{"formula": "Fe14AlSi", "sg": "P4/mmm", "case": "neutral Fe vacancy (site 5 of 5), 32-atom cell", "xc": "BEEF-vdW", "density of states within about 0.4 eV of the Fermi level [states/eV per atom]": 0.856, "spin polarisation near the Fermi level [%]": -26.73, "net spin moment of the cell [μB]": 62.17, "largest spin moment on one atom [μB]": 2.628}
{"formula": "Mo2NbSe2Te4", "sg": "#156", "case": "neutral Mo-site vacancy (site 2 of 2), 36-atom cell", "xc": "rVV10", "remark": "doubtful: the cells may differ in a second way, such as a distortion that only some of them made, so their differences needn't come from the stated change", "density of states within about 0.4 eV of the Fermi level [states/eV per atom]": 0.597}
{"formula": "CrAg8", "sg": "I4/mmm", "case": "neutral Ag vacancy (next to 10 Ag and 2 Cr), 27-atom cell", "xc": "LDA", "density of states within about 0.4 eV of the Fermi level [states/eV per atom]": 0.327, "net spin moment of the cell [μB]": 13.53, "largest spin moment on one atom [μB]": 4.181}
{"formula": "GaGe3Ta4V4", "sg": "#10", "xc": "PBEsol", "density of states within about 0.4 eV of the Fermi level [states/eV per atom]": 0.730, "shear modulus (Hill average) [GPa]": 98.05, "Young's modulus (Hill average) [GPa]": 253.4, "highest zone-centre vibration of the computed cell [cm⁻¹]": 419.7, "energy of mixing from TaVGa and TaVGe in the Imma structure [meV/atom]": -8.447, "Poisson's ratio (Hill average)": 0.292}